Formula & Case & Method & Remark & Result \\
\hline
reaction BC* → B* + C* on Al-terminated γ-TiAl(110) & - & harmonic transition-state theory on RPBE//rev-vdW-DF2 & - & log10 of the forward rate constant in s⁻¹ (200 °C) -0.9; log10 of the forward rate constant in s⁻¹ (300 °C) 1.6; log10 of the forward rate constant in s⁻¹ (400 °C) 3.3; log10 of the backward rate constant in s⁻¹ (300 °C, per site at unit coverages) 7.2 \\
the reaction Al(CH2CHCH2)Cl2* → AlCl2* + CH2CHCH2* on Al/Ni-terminated NiAl(110) & - & harmonic transition-state theory on rev-vdW-DF2 & this method missed its lab check on barriers & log10 of the forward rate constant in s⁻¹ (200 °C) 8.8; log10 of the forward rate constant in s⁻¹ (300 °C) 9.4; log10 of the forward rate constant in s⁻¹ (400 °C) 9.9; log10 of the backward rate constant in s⁻¹ (300 °C, per site at unit coverages) 10.4; log10 of the reaction probability per collision from the gas (300 °C) 0.0 \\
the reaction NH* + O* → OH* + N* on Al/Co-terminated CoAl(110) & - & harmonic transition-state theory on r2SCAN+rVV10//rev-vdW-DF2 & the same calculation in rev-vdW-DF2 missed its lab check on barriers; the slab's lower magnetic state isn't used & log10 of the forward rate constant in s⁻¹ (200 °C, per site at unit coverages) -2.1; log10 of the forward rate constant in s⁻¹ (300 °C, per site at unit coverages) 0.6; log10 of the forward rate constant in s⁻¹ (400 °C, per site at unit coverages) 2.5; log10 of the backward rate constant in s⁻¹ (300 °C, per site at unit coverages) 3.0 \\
reaction Si3H8* + Cl* → SiH3SiH2SiH2* + HCl* on Mo/Si-terminated tetragonal MoSi2(110) & - & harmonic transition-state theory on optB88-vdW//rev-vdW-DF2 & the same calculation in rev-vdW-DF2 missed its lab check on barriers; an adsorbate has partly split & log10 of the forward rate constant in s⁻¹ (200 °C, per site at unit coverages) 1.6; log10 of the forward rate constant in s⁻¹ (300 °C, per site at unit coverages) 3.6; log10 of the forward rate constant in s⁻¹ (400 °C, per site at unit coverages) 5.0 \\
SiCl$_3$I* → SiCl$_2$I* + Cl* on the Si-terminated TaSi$_2$(10$\bar{1}$2) surface & - & harmonic transition-state theory on rev-vdW-DF2 & this method missed its lab check on barriers & log10 of the forward rate constant in s⁻¹ (200 °C) 8.1; log10 of the forward rate constant in s⁻¹ (300 °C) 8.9; log10 of the forward rate constant in s⁻¹ (400 °C) 9.4; log10 of the backward rate constant in s⁻¹ (300 °C, per site at unit coverages) -3.0; log10 of the reaction probability per collision from the gas (300 °C) -4.0 \\
CH$_2$C(CH$_2$)CHO* + O* -> CH$_2$C(CH$_2$)CO* + OH* on Ru (0001) & - & harmonic transition-state theory on RPBE//rev-vdW-DF2 & - & log10 of the forward rate constant in s⁻¹ (200 °C, per site at unit coverages) -1.8; log10 of the forward rate constant in s⁻¹ (300 °C, per site at unit coverages) 0.9; log10 of the forward rate constant in s⁻¹ (400 °C, per site at unit coverages) 2.8; log10 of the backward rate constant in s⁻¹ (300 °C, per site at unit coverages) 4.2 \\
Ir(CH$_2$CHCCH$_2$)* → Ir* + CH$_2$CHCCH$_2$* on the Ir(111) surface & - & harmonic transition-state theory on rev-vdW-DF2 & this method missed its lab check on barriers & log10 of the forward rate constant in s⁻¹ (200 °C) 7.4; log10 of the forward rate constant in s⁻¹ (300 °C) 8.3; log10 of the forward rate constant in s⁻¹ (400 °C) 8.9; log10 of the backward rate constant in s⁻¹ (300 °C, per site at unit coverages) 8.1 \\
surface scission of the Al–CH$_3$CH(CH$_2$)CH$_3$ bond, Al(CH$_3$CH(CH$_2$)CH$_3$)* → Al* + CH$_3$CH(CH$_2$)CH$_3$*, on RhAl(110) with mixed Al/Rh termination & - & harmonic transition-state theory on RPBE//rev-vdW-DF2 & - & log10 of the forward rate constant in s⁻¹ (200 °C) -7.1; log10 of the forward rate constant in s⁻¹ (300 °C) -3.8; log10 of the forward rate constant in s⁻¹ (400 °C) -1.4; log10 of the backward rate constant in s⁻¹ (300 °C, per site at unit coverages) 7.7 \\
CH$_2$C(CH$_2$)N* → CH$_2$CN* + CH$_2$* on Ni/Si-terminated NiSi(111) & - & harmonic transition-state theory on RPBE//rev-vdW-DF2 & the surface itself rearranges & log10 of the forward rate constant in s⁻¹ (200 °C) -7.6; log10 of the forward rate constant in s⁻¹ (300 °C) -4.0; log10 of the forward rate constant in s⁻¹ (400 °C) -1.4; log10 of the backward rate constant in s⁻¹ (300 °C, per site at unit coverages) -1.4 \\
surface reaction Ti(CH$_2$)Cl$_3$_ads → TiCl$_3$_ads + CH$_2$_ads on C54 TiSi$_2$(111), Si termination & - & harmonic transition-state theory on r2SCAN+rVV10//rev-vdW-DF2 & the same calculation in rev-vdW-DF2 missed its lab check on barriers & log10 of the forward rate constant in s⁻¹ (200 °C) 9.6; log10 of the forward rate constant in s⁻¹ (300 °C) 10.1; log10 of the forward rate constant in s⁻¹ (400 °C) 10.5; log10 of the backward rate constant in s⁻¹ (300 °C, per site at unit coverages) 9.6 \\
CHCHCHC* → CHCHC* + CH* on Co/Si-terminated CoSi(100) & - & harmonic transition-state theory on rev-vdW-DF2 & this method missed its lab check on barriers & log10 of the forward rate constant in s⁻¹ (200 °C) -1.8; log10 of the forward rate constant in s⁻¹ (300 °C) 0.9; log10 of the forward rate constant in s⁻¹ (400 °C) 2.8; log10 of the backward rate constant in s⁻¹ (300 °C, per site at unit coverages) 5.3 \\
the reaction cyclo[CH2CH2CH2CHCH2CH2CHCH]* → cod* + H* on Al-terminated θ-CuAl2(001) & cod: 1,5-cyclooctadiene & harmonic transition-state theory on rev-vdW-DF2 & this method missed its lab check on barriers; the surface itself rearranges & log10 of the forward rate constant in s⁻¹ (200 °C) 1.6; log10 of the forward rate constant in s⁻¹ (300 °C) 3.6; log10 of the forward rate constant in s⁻¹ (400 °C) 5.0; log10 of the backward rate constant in s⁻¹ (300 °C, per site at unit coverages) 5.9 \\
CH$_2$CHCH$_2$O* + O* -> CH$_2$CHCHO* + OH* on Cu (111) & - & harmonic transition-state theory on optB88-vdW//rev-vdW-DF2 & the same calculation in rev-vdW-DF2 missed its lab check on barriers & log10 of the forward rate constant in s⁻¹ (200 °C, per site at unit coverages) 5.9; log10 of the forward rate constant in s⁻¹ (300 °C, per site at unit coverages) 7.1; log10 of the forward rate constant in s⁻¹ (400 °C, per site at unit coverages) 7.9; log10 of the backward rate constant in s⁻¹ (300 °C, per site at unit coverages) 3.7 \\
reaction Ir(acac)(CO)* → Ir(CO)* + acac* on Al/Ir-terminated IrAl(110) & acac: acetylacetonate & harmonic transition-state theory on optB88-vdW//rev-vdW-DF2 & the same calculation in rev-vdW-DF2 missed its lab check on barriers; the barrier may be far too high, as the path may not begin at the reactant's lowest pose & log10 of the forward rate constant in s⁻¹ (200 °C) 7.3; log10 of the forward rate constant in s⁻¹ (300 °C) 8.6; log10 of the forward rate constant in s⁻¹ (400 °C) 9.5; log10 of the backward rate constant in s⁻¹ (300 °C, per site at unit coverages) 8.0 \\
Nb(CH$_2$)(CH$_3$)$_2$Cl$_2$* → Nb(CH$_3$)$_2$Cl$_2$* + CH$_2$* on Si-terminated NbSi$_2$(10$\bar{1}$2) & - & harmonic transition-state theory on RPBE//rev-vdW-DF2 & a bond is so stretched that an adsorbate may be little more than its pieces; the barrier may be far too high, as the path may not begin at the reactant's lowest pose & log10 of the forward rate constant in s⁻¹ (200 °C) -2.3; log10 of the forward rate constant in s⁻¹ (300 °C) 0.3; log10 of the forward rate constant in s⁻¹ (400 °C) 2.2 \\
SiI* → I* + Si* on Si-precovered Mo(110) (16.9 Si atoms/nm²) & slab area 1.12 × 10⁻¹⁴ cm² per cell & harmonic transition-state theory on r2SCAN+rVV10//rev-vdW-DF2 & the same calculation in rev-vdW-DF2 missed its lab check on clean surfaces' barriers; the surface itself rearranges; the barrier may be too high, as the path starts above the reactants' lowest state; the saddle has no imaginary mode on a rigid slab & log10 of the forward rate constant in s⁻¹ (200 °C) 8.5; log10 of the forward rate constant in s⁻¹ (300 °C) 9.3; log10 of the forward rate constant in s⁻¹ (400 °C) 9.9 \\
the reaction (CH3)2NNH2* → CH3N(CH2)NH2* + H* on Rh(111) & - & harmonic transition-state theory on optB88-vdW//rev-vdW-DF2 & the same calculation in rev-vdW-DF2 missed its lab check on barriers & log10 of the forward rate constant in s⁻¹ (200 °C) 5.3; log10 of the forward rate constant in s⁻¹ (300 °C) 6.6; log10 of the forward rate constant in s⁻¹ (400 °C) 7.5; log10 of the backward rate constant in s⁻¹ (300 °C, per site at unit coverages) 4.7; log10 of the reaction probability per collision from the gas (300 °C) 0.0 \\
SiBrI* → SiBr* + I* on the Si-terminated Mo$_3$Si(110) surface & - & harmonic transition-state theory on r2SCAN+rVV10//rev-vdW-DF2 & the same calculation in rev-vdW-DF2 missed its lab check on barriers & log10 of the forward rate constant in s⁻¹ (200 °C) 10.9; log10 of the forward rate constant in s⁻¹ (300 °C) 11.2; log10 of the forward rate constant in s⁻¹ (400 °C) 11.5; log10 of the backward rate constant in s⁻¹ (300 °C, per site at unit coverages) 9.4 \\
reaction SiH3N(CH3)2* → SiH2N(CH3)2* + H* on Si-terminated ZrSi2(021) (axes c < a < b) & - & harmonic transition-state theory on rev-vdW-DF2 & this method missed its lab check on barriers; DFT didn't follow the whole path & log10 of the forward rate constant in s⁻¹ (200 °C) 9.8; log10 of the forward rate constant in s⁻¹ (300 °C) 10.4; log10 of the forward rate constant in s⁻¹ (400 °C) 10.9; log10 of the backward rate constant in s⁻¹ (300 °C, per site at unit coverages) 2.1; log10 of the reaction probability per collision from the gas (300 °C) 0.0 \\
reaction Al(CH3CH(CH2)CH3)2(Cp)* → Al(CH3CH(CH2)CH3)(Cp)* + CH3CH(CH2)CH3* on Al-terminated Al3Ti(110) & - & harmonic transition-state theory on r2SCAN+rVV10//rev-vdW-DF2 & the same calculation in rev-vdW-DF2 missed its lab check on barriers; the path may rise further; only an estimate, as no saddle converged & log10 of the forward rate constant in s⁻¹ (200 °C) 4.8; log10 of the forward rate constant in s⁻¹ (300 °C) 6.2; log10 of the forward rate constant in s⁻¹ (400 °C) 7.1; log10 of the backward rate constant in s⁻¹ (300 °C, per site at unit coverages) -0.5; log10 of the reaction probability per collision from the gas (300 °C) -5.4 \\
reaction Ti(N(CH3)2)(NH2)* → Ti(HN(CH3)2)(NH)* on N/Ti-terminated TiN(100) & - & harmonic transition-state theory on optB88-vdW//rev-vdW-DF2 & the same calculation in rev-vdW-DF2 missed its lab check on barriers & log10 of the forward rate constant in s⁻¹ (200 °C) -8.8; log10 of the forward rate constant in s⁻¹ (300 °C) -4.7; log10 of the forward rate constant in s⁻¹ (400 °C) -1.9; log10 of the backward rate constant in s⁻¹ (300 °C) 4.9 \\
PO_ad → O_ad + P_ad on RhSi(011) (MnP-type, Si-terminated, axes b < a < c) & - & harmonic transition-state theory on r2SCAN+rVV10//rev-vdW-DF2 & the same calculation in rev-vdW-DF2 missed its lab check on barriers & log10 of the forward rate constant in s⁻¹ (200 °C) 1.3; log10 of the forward rate constant in s⁻¹ (300 °C) 3.4; log10 of the forward rate constant in s⁻¹ (400 °C) 4.9; log10 of the backward rate constant in s⁻¹ (300 °C, per site at unit coverages) 8.6 \\
loss of one H atom from adsorbed CHCHCH to the Hf/N-terminated HfN(100) surface, leaving CHCHC* and H* & - & harmonic transition-state theory on rev-vdW-DF2 & this method missed its lab check on barriers; the program warned about an electronic state; a much lower path may exist & log10 of the forward rate constant in s⁻¹ (200 °C) -1.9; log10 of the forward rate constant in s⁻¹ (300 °C) 0.7; log10 of the forward rate constant in s⁻¹ (400 °C) 2.5; log10 of the backward rate constant in s⁻¹ (300 °C, per site at unit coverages) 4.9 \\
fragmentation of surface-bound CH$_2$C into surface-bound CH$_2$ and a carbon adatom on the (001) face of beta-Mo$_2$N terminated by molybdenum and nitrogen & - & harmonic transition-state theory on r2SCAN+rVV10//rev-vdW-DF2 & the same calculation in rev-vdW-DF2 missed its lab check on barriers & log10 of the forward rate constant in s⁻¹ (200 °C) 0.1; log10 of the forward rate constant in s⁻¹ (300 °C) 2.4; log10 of the forward rate constant in s⁻¹ (400 °C) 4.0; log10 of the backward rate constant in s⁻¹ (300 °C, per site at unit coverages) -0.4 \\